HSE06 + one-dimensional multiphonon theory gives C in an interstitial position in m-HfO2 (overall spin moment 0 μB when the defect charge is +4, 1 μB when it is +3, metastable arrangement when it is +3) (remark: one charge is never the lowest (negative U); from an extrapolated curve; near or past the s-wave limit, so it only shows fast capture; such values missed their lab check badly, and real capture can be far faster) a direct multiphonon electron capture cross-section at 300 K, charge state +4 of 5.3e-13 cm², a direct multiphonon electron capture cross-section at 150 K, charge state +4 of 1.1e-12 cm², a direct multiphonon electron capture cross-section at 450 K, charge state +4 of 3.4e-13 cm², a direct multiphonon electron capture coefficient at 300 K for the defect in charge state +4 of 5e-06 cm³/s and an activation energy of the electron capture cross-section near 300 K, charge state +4 of -0.03 eV.

r2SCAN + one-dimensional multiphonon theory with HSE06 coupling gives Sc on Ga's site next to a vacancy of N in wurtzite GaN [P63mc] (net spin 1 μB at charge 0 and 2 μB at charge -1) (remark: the spin is unsure; one charge would lose its carrier to a band; such values missed their lab check badly, and real capture can be far faster) a direct multiphonon electron capture cross-section at 300 K, charge state 0 of 8.3e-21 cm².